PBE run on ZrPtSe2Te2 (Pm) finished: density of states within about 0.2 eV of the Fermi level = 0.153 states/eV per atom
PET-OMat-S+D3(BJ) (machine-learned potential) run on AlGa3P4 (P-43m), neutral P antisite on the Ga site (P_Ga), vs. pure elements, 32 atoms/cell finished: formation energy = 2.54 eV